crystal; symmetry; system; method; remark; result
ordered Ga0.25Al0.75P; P-43m, #215; interstitial Mn, an ordered alloy; r²SCAN with HSE06 band edges; a lower state may be missing; "zero phonon line (hole capture at charge +1) 1.34 eV; relaxation energy (hole capture at charge +1) 0.15 eV; mean phonon energy (hole capture at charge +1) 41 meV; lower bound on the Huang Rhys factor (hole capture at charge +1) 3.6; classical barrier to nonradiative capture (hole capture at charge +1) 2.42 eV; emission width at 300 K (hole capture at charge +1) 0.22 eV"
low-density a-SiO2; -; reaction Si-O + HCl → Si-Cl + H-O of one molecule with one Si-O bond, at one 1.62 Å bond picked for a low transition state, with the attacked Si bonded to 4 O, and the leaving O to 2 Si at an angle of 123° to the bond, with the molecule beside it, before it reacts; r²SCAN+rVV10; the glass is a bond-switching model; "Bader charge of the attacked Si 3.26 e; Bader charge of the leaving O -1.62 e; Bader charge of the molecule's Cl -0.33 e; Bader charge of the transferred H 0.33 e"
gas-phase proton-transfer reaction MoCl3F3 + HCl → MoCl4F2 + HF; -; -; transition-state theory with Eckart tunneling on PW6B95-D3(BJ)//ωB97X-D3(BJ); the same calculation in ωB97M-V missed its lab check on rates; "log10 of the rate constant in cm³ molecule⁻¹ s⁻¹ (100 °C, high-pressure limit) -24.5; log10 of the rate constant in cm³ molecule⁻¹ s⁻¹ (200 °C, high-pressure limit) -22.2; log10 of the rate constant in cm³ molecule⁻¹ s⁻¹ (300 °C, high-pressure limit) -20.7; log10 of the rate constant in cm³ molecule⁻¹ s⁻¹ (400 °C, high-pressure limit) -19.6"
baddeleyite-type HfO2; -; Nb substitutional on Hf adjacent to a S substitutional on O, in its lowest form at each charge; HSE; not checked against measurements; "relaxation volume (charge +1, Fermi level at the valence band top) 0.5 Å³; relaxation volume (charge +1, Fermi level at the conduction band bottom) 0.6 Å³; slope of the formation energy with tensile biaxial strain in the (001) plane (charge +1, Fermi level at the valence band top) -176 meV/%; slope of the formation energy with tensile strain under uniaxial stress along [100] (charge +1, Fermi level at the valence band top) 41 meV/%"
the reaction SiHCl3* → SiHCl2* + Cl* on Co/Si-terminated CoSi(100) precovered with 0.6 iPr-dad per nm²; -; 1.56 nm² cell, iPr-dad: 1,4-diisopropyl-1,4-diazabutadiene; r²SCAN+rVV10//rev-vdW-DF2; "the same calculation in rev-vdW-DF2 missed its lab check on clean surfaces' barriers; the energy of spin polarization is rev-vdW-DF2's; the slab's lower magnetic state isn't used; the clean surface's value is doubtful; the clean surface's cell may differ in width"; energy of the transition state less that on the clean surface, both relative to the gas -0.25 eV
amorphous Si3N4 with NH2 and NH surface densities of 4.3 and 4.3 nm⁻²; -; etch step (*N)3Si(NH2) + HF(g) → (*N)3SiF + NH3(g) (HF replacing NH2, with a neighbouring group of the surface as the proton's relay), at the Si that starts bonded to N at 1.72, N at 1.75, N at 1.77 and N at 1.77 Å, whose 1.72 Å bond breaks, 1.16 nm² cell; HSE06-D3(BJ)//r²SCAN+rVV10 with a ωB97M-V cluster correction; "not checked against measurements; one patch of a glass that a learned potential made; one site of one small amorphous model; the surface is metastable, as it has a lower form"; adsorption energy before reaction (negative if bound) -0.87 eV
amorphous InGaZnO4; -; "In atom (bonded to 5 O; 3.44 Å from the defect) at interstitial H (charge +1; as a hydroxyl; nearest metals Zn at 2.6 Å, In at 2.6 Å, Ga at 2.6 Å, In at 2.7 Å and Zn at 2.8 Å)"; r²SCAN; "not checked against measurements; a learned potential made the glass; includes a lasting rearrangement of the glass; without the cell's charged background, about 0.2 eV higher per unit of positive charge; with the core hole its sign may differ"; "initial-state In 1s binding-energy shift (relative to its element's mean in the defect-free film) 0.06 eV; initial-state In 1s binding-energy shift (relative to the same atom without the defect) -0.01 eV"
gas-phase addition pathway from WOF4 + HBr to W(OH)BrF4; -; -; PBE0-D3(BJ)//ωB97X-D3(BJ); not checked against measurements; reaction enthalpy at 298 K -4.2 kJ/mol
gaseous RhOCl; -; name: chlorooxorhodium; G0W0@ωB97X-D3(BJ)//ωB97X-D3(BJ); not checked against measurements; "binding energy of occupied level 7 (counted from the highest, with levels of like energy grouped) 12.1 eV; binding energy of occupied level 8 (counted from the highest, with levels of like energy grouped) 12.5 eV; binding energy of occupied level 9 (counted from the highest, with levels of like energy grouped) 12.6 eV; binding energy of occupied level 10 (counted from the highest, with levels of like energy grouped) 13.1 eV; binding energy of occupied level 11 (counted from the highest, with levels of like energy grouped) 13.6 eV; binding energy of occupied level 12 (counted from the highest, with levels of like energy grouped) 14.4 eV"
Ir(111), with a quarter layer of O in fcc hollows (2×2); -; "band of the skeletal bend at C bonded to three C and Pt (the higher in wavenumber of 2 such; 2 modes per cell) at the reacting site after the step Pt(MeCp)Me3 → C9H15Pt* + H* (Pt(MeCp)Me3 dissociates at a C-H bond of the ring's methyl), 1.0 nm² cell"; r²SCAN+rVV10; the product may have lower forms; share of the named motion in the band 50 %
In substituting for one Ti atom 4.2 Å beneath the Si-terminated (021) surface of C49-TiSi2; -; axes a < c < b; rev-vdW-DF2; the real surface would probably be partly covered by its own adatoms; "height of In above the clean surface's top atoms -3.98 Å; displacement of In from the lattice site 0.20 Å; distance from In to the nearest Si 2.65 Å; distance from In to the nearest Ti 3.13 Å; Bader charge of In 0.50 e; largest displacement of a host atom 0.22 Å"
Ti54Al36O10 (amorphous); -; melt-quenched, atoms at rest; LDA + Kubo-Greenwood on PBEsol geometries; "the same calculation in r2SCAN missed its lab check on glasses; a learned potential made the glass"; residual resistivity 198 μΩ cm